- ScInN2 (C2/m), +0.8% biaxial strain in the (001) plane: DFT (PBE) strain energy per atom 1.478 meV/atom, half-trace of the in-plane stress tensor (compression negative) 2.534 GPa
- Na₄TiP₂O₉ (Cmme), uniaxial strain ε = -1% along [001]: PET-OMAD-S (machine-learned potential) strain energy per atom 0.354 meV/atom, tension-positive uniaxial stress -0.837 GPa
- Nb4BPTe2 (P-3m1), -0.75% biaxial strain in the (0001) plane: PET-OMat-S (machine-learned potential) strain energy per atom 1.205 meV/atom, half-trace of the in-plane stress tensor (compression negative) -1.364 GPa
- Bi₃Te₂Se (P3m1), -2.4% (0001) biaxial strain: PET-MAD-S 1.6+D3(BJ) (machine-learned potential) strain energy per atom 6.285 meV/atom, half-trace of the in-plane stress tensor (compression negative) -1.295 GPa
- KNbO3 (Amm2), -1% uniaxial strain along [100]: PET-OMAD-S+D3(BJ) (machine-learned potential) strain energy per atom 1.338 meV/atom, tension-positive uniaxial stress -3.283 GPa
- Ta3Al5 (Pmmm), +5.4% shear strain between [010] and [100]: PET-OMAD-S (machine-learned potential) strain energy per atom 16.61 meV/atom, shear stress τ 6.219 GPa
- SnSi₁₁ (C222), -1.6% (001) biaxial strain: SevenNet-0 (machine-learned potential) strain energy per atom 3.232 meV/atom, half-trace of the in-plane stress tensor (compression negative) -1.993 GPa
- In₂GaP₃ (I4̄m2), -3% (001) biaxial strain: DFT (PBE) strain energy per atom 14.27 meV/atom, half-trace of the in-plane stress tensor (compression negative) -3.197 GPa